Simulation summary

Formula & Space group & System & Theory & Remark & Surface energy [J/m2] \\
\hline
(100) BaCuSi surface & P4/nmm & 10.4 Å thick film & PBEsol & - & 0.77 \\
Rh2Pt & Pnma & (100) surface, 10.8 Å film & r2SCAN & - & 2.43 \\
(100) SrPd₂Au₄ surface & I4/mmm & 3.5 Å thick film & r2SCAN+SOC & doubtful: it includes the strain energy of another functional's geometry & 1.31 \\
(101) Hf₂AgZn₂ surface & P4/mbm & 10.2 Å thick film & HSE06 & doubtful: it includes the strain energy of another functional's geometry & 1.86 \\
(110) Pt₃Ag₅ surface & P4/mmm & 4.0 Å thick film & PET-OMAD-S (machine-learned potential) & - & 1.50 \\
La3Cu & Imm2 & (100) surface, 7.2 Å film & r2SCAN & - & 0.89 \\
Y4Ag2InGa & R-3m & (11-20) surface, 12.8 Å film & PBEsol & - & 1.11 \\
(001) KLiCu₂Br₄ surface & I222 & 12.5 Å thick film & HSE06 & - & 0.06 \\
Hf3Co2Cu & P4/mmm & (110) surface, 4.4 Å film & HSE06 & doubtful: it includes the strain energy of another functional's geometry & 1.63 \\
Sr2MgNiIn6 & P-3m1 & (10-10) surface, 17.9 Å film & BEEF-vdW & doubtful: it includes the strain energy of another functional's geometry & 0.55 \\
(010) Ga₂BP₃ surface & Cm & 5.4 Å thick film & r2SCAN+SOC & doubtful: it includes the strain energy of another functional's geometry & 1.00 \\
(110) TiVC surface & I-42d & 9.7 Å thick film & r2SCAN & doubtful: the cells may be in different spin or electronic states, so their differences needn't come from the stated change & 3.17 \\
(11-20) La₆RhCo₂ surface & P-31m & 13.9 Å thick film & r2SCAN+rVV10 & - & 0.99 \\
(110) Nb₂CN surface & Cmc2₁ & 12.4 Å thick film & r2SCAN+SOC & doubtful: it includes the strain energy of another functional's geometry & 2.63 \\
rock-salt AgCl & Fm-3m & (001) surface, 8.2 Å film & TPSS & doubtful: it includes the strain energy of another functional's geometry & 0.11 \\
Ta4NbC5 & I4/m & (001) surface, 4.4 Å film & SevenNet-l3i5 (machine-learned potential) & - & 1.37 \\
Ti5AlPb2 & I4/mcm & (101) surface, 11.6 Å film & optPBE-vdW & doubtful: it includes the strain energy of another functional's geometry & 1.56 \\
CrMo3C2N2 & P3m1 & (11-20) surface, 7.0 Å film & r2SCAN & doubtful & 2.92 \\
(100) AgCuIn₂Te₄ surface & I-42m & 15.8 Å thick film & PBEsol & - & 0.70 \\
(110) Hf₃RhCo₂ surface & P4/mmm & 8.9 Å thick film & SevenNet-l3i5 (machine-learned potential) & - & 1.17 \\
(110) Sr₂SnO₄ surface & Cmce & 5.2 Å thick film & HSE06 & - & 1.09 \\
(110) ScTiNi₂ surface & P4/mmm & 4.3 Å thick film & HSE06 & doubtful: it includes the strain energy of another functional's geometry & 1.45 \\
(010) TiMo₃ surface & P2₁/m & 8.8 Å thick film & r2SCAN & - & 2.73 \\
(010) Al₃BNP₃ surface & Cm & 3.5 Å thick film & PBEsol & - & 0.52 \\